{"formula": "cubic MgZn₃Se₄", "sg": "P4̄3m, cubic", "case": "P substituting for Mg, chemically ordered alloy", "xc": "DD-RSH-CAM", "PL FWHM (300 K, hole capture, initial charge 0) [eV]": 0.56}
{"formula": "tetragonal Ti₂CN", "sg": "I4₁/amd, tetragonal", "case": "In diffusion via vacancies, ordered-alloy cell, substitutional defect at Ti as a complex with a Ti monovacancy", "xc": "RPBE on r2SCAN geometries", "remark": "not checked against measurements", "binding energy of the solute–vacancy pair (positive values mean binding) [eV]": 0.14}
{"formula": "rhombohedral bismuth telluride", "sg": "R3̄m, rhombohedral", "case": "Fe at an interstitial site, Δμ_i = 0 for all elements, relative to the elemental phases", "xc": "rev-vdW-DF2 with HSE06 band edges", "remark": "a lower state may be missing; not checked against measurements", "E_form (E_F at midgap) [eV]": 1.42, "q minimizing the formation energy E_f(q) at E_F = E_g/2 above the VBM [e]": 2}
{"formula": "O vacancy near the interface of Hf₀.₅Zr₀.₅O₂/SiO₂ on the Si(001) substrate", "case": "2.7 Å into the amorphous SiO2 from interface 2, the first interface of SiO2 with Hf0.5Zr0.5O2, at a site bonded to 2 Si", "xc": "HISS", "remark": "one site in one model; not converged with the cell's size; the same calculation in HSE06 missed its lab check", "defect level (+2/0) above E_V of silicon [eV]": 0.18}
{"formula": "nitrided SiO₂ on Si₀.₇₅Ge₀.₂₅(110) with the in-plane lattice constant of Si", "case": "Si atom (bonded to 2 Si at 2.35 to 2.37 Å and 1 Ge at 2.42 Å; 0.0 Å from the defect's centre; 0.6 Å into the Si0.75Ge0.25 from the interface) at a Si dangling bond (backed by two Si and one Ge) (charge -1; 0.6 Å into the Si0.75Ge0.25 from the interface) in a stack", "xc": "r2SCAN ΔSCF on HSE06 geometries", "remark": "atoms' shifts narrowly missed their lab check; one small model of the interface; the frozen core made Si's shifts 12% too large in test molecules", "ΔE_B(Si 2p) relative to the same atom in the defect-free system [eV]": -1.47}
{"formula": "Σ11 (332)[1-10] symmetric tilt grain boundary in rock-salt TiC", "xc": "PBEsol + Landauer transport", "remark": "the same calculation in r2SCAN missed its lab check on pure metals' clean boundaries", "area-specific resistance [fΩ m²]": 13.1, "1 − T̄ (T̄ = mean electron transmission probability) [%]": 81.2, "conductance per area from the Landauer formula [×10¹⁵ S/m²]": 0.06174}
{"formula": "aqueous conversion of [Cd(C2H4NO2)2(H2O)2] (distorted octahedral, singlet, ligand bound by 2 amine N and 2 carboxyl O) to [Cd(C2H4NO2)2(H2O)] (trigonal bipyramidal, singlet, ligand bound by 2 amine N and 2 carboxyl O)", "case": "balanced by liquid water; ligand, in any protonation state: glycinate", "xc": "ωB97M-V/SMD//B3LYP-D4 with no outer waters", "remark": "not checked against measurements", "change in standard Gibbs free energy at 25 °C [kJ mol⁻¹]": 3.5}
{"formula": "amorphous mixed oxide of indium, gallium and zinc in the atomic proportions 3:2:1", "case": "O atom (neighbours Ga at 1.88 Å (which has 4 O), Ga at 1.92 Å (4 O), In at 2.21 Å (5 O), In at 2.38 Å (5 O); 2.46 Å from the defect) at an O vacancy holding one H (charge +1; as H on metal; the missing O was bonded to 1 In, 2 Ga and 1 Zn; nearest metals Ga at 1.9 Å, In at 2.4 Å, Zn at 2.5 Å, Ga at 2.6 Å and Ga at 3.5 Å)", "xc": "HSE06 on r2SCAN geometries", "remark": "such values missed their lab check; a learned potential made the glass", "¹⁷O C_Q [MHz]": -3.01, "EFG asymmetry parameter η": 0.47}
{"formula": "CdTe (F-43m) with In on 1.56% of the Cd sites (2.3×10²⁰ cm⁻³)", "case": "periodic array of neutral dopants, at the undoped r2SCAN+rVV10 lattice, no spin-orbit coupling", "xc": "LAK on r2SCAN geometries", "remark": "not checked against measurements; its carriers are neither clearly free nor bound", "net magnetic moment per dopant [μB]": 0.39, "magnetic moment of the indium atom [μB]": 0.10, "magnetic moment on the neighbours of In [μB]": 0.15}
{"formula": "Si dangling bond back-bonded to three Si atoms near the HfO₂/Si(001) interface", "case": "0.7 Å into the Si from interface 2, the lower (001) face of Si against HfO2, total charge -1, reaction: Si-H → H in one of that atom's back bonds", "xc": "HSE06 + transition-state theory with a kT/h prefactor", "remark": "one path at one site in one model; a carrier stays in the bands, so the reacting atoms have another charge; this method missed its lab check", "log10 of the ZPE-corrected forward rate constant in s⁻¹ at 125 °C": -5.6, "log10 of the ZPE-corrected forward rate constant in s⁻¹ at 400 °C": 2.2, "log10(k_rev/s⁻¹) with zero-point energy correction at 125 °C": 6.0, "log10(k_rev/s⁻¹) with zero-point energy correction at 400 °C": 9.1}
{"formula": "Hacac* → acac* + H* on the Rh(100) surface", "case": "Hacac: acetylacetone (enol), acac: acetylacetonate", "xc": "harmonic transition-state theory on rev-vdW-DF2", "remark": "this method missed its lab check on barriers", "log10 k_fwd (s⁻¹) at 200 °C": 5.4, "log10 k_fwd (s⁻¹) at 300 °C": 6.9, "log10 k_fwd (s⁻¹) at 400 °C": 7.9, "log10 of the site-normalized backward rate constant in s⁻¹ at unit coverages, 300 °C": 5.3, "log10 of the reaction probability per gas-surface collision at 300 °C": 0.0}
{"formula": "the reaction HCHO* → CH2* + O* on Mo(110) precovered with 12.5 CO per nm²", "case": "1.12 nm² cell", "xc": "r2SCAN+rVV10//rev-vdW-DF2", "remark": "the same calculation in rev-vdW-DF2 missed its lab check on clean surfaces' barriers; any barrier to entering the layer is left out", "E_TS − E(gas-phase reactant) [eV]": -0.54}
{"formula": "an O vacancy near the interface of orthorhombic Hf0.5Zr0.5O2(100) on amorphous Al2O3", "case": "0.0 Å into the amorphous Al2O3 from interface 1", "xc": "HISS", "remark": "one site in one model; shallow levels aren't counted; a lower structure may be missing", "stable charge state with the Fermi level at the VBM of orthorhombic Hf₀.₅Zr₀.₅O₂ [e]": 2, "preferred charge state with E_F at the bottom of the conduction band of orthorhombic Hf₀.₅Zr₀.₅O₂ [e]": -1}
{"formula": "a shorted capacitor of polar (Pca21) Hf0.5Zr0.5O2 (001) between Si-ended CoSi2(001) electrodes", "case": "8 cation planes thick, ordered alloy, fluorite-type CoSi2 strained to fit the film, abrupt single-domain model, polarization counted from cubic fluorite, with 1/2 N added for each outermost cation at its top interface, polarized toward the top interface", "xc": "LDA on r2SCAN+rVV10 geometries", "remark": "not checked against measurements; the electrode is strained by up to 5.1%", "out-of-plane electric field E_film (negative if opposed to the polarization P) [MV/cm]": -2.3}
{"formula": "tetragonal P42/nmc HfO₂ with Sr and W substituting 3.12% and 3.12% of the cations, respectively", "case": "no applied stress, one SQS realization with cell contents Hf₃₀SrWO₆₄", "xc": "r2SCAN+rVV10", "remark": "the tetragonal cell is distorted, and is tetragonal only on average", "effective coordination of O atoms": 3.2, "mean bond distance of O to its bonded neighbours [Å]": 2.122}
{"formula": "reaction SiH3Cl* → SiH3* + Cl* on Si-terminated MnP-type RhSi(011) (axes b < a < c) precovered with 8.8 Cl per nm²", "case": "A = 1.58 nm²", "xc": "optB88-vdW//rev-vdW-DF2", "remark": "the same calculation in rev-vdW-DF2 missed its lab check on clean surfaces' barriers; it binds differently on the clean surface; the clean surface's value is doubtful", "transition-state energy relative to that on the clean surface, both referenced to the gas phase [eV]": 1.78}